First-principles data

PdPbS2Te in C2/m
functional: HSE
calculated minimum vertical band gap: 0.896 eV

CdHg4S3Te2 in Imm2
functional: r2SCANh
calculated minimum vertical band gap: 0.228 eV

Sn2Ge3SSe4 in R3m, -1.2% biaxial strain in the (10-10) plane
functional: HSE
calculated minimum vertical band gap: 0.410 eV
energy relative to the unstrained structure: 1.521 meV/atom
⟨σ∥⟩ (tension positive): -0.777 GPa

RbMg3CdP3 in Pmm2
functional: HSE
calculated minimum vertical band gap: 2.164 eV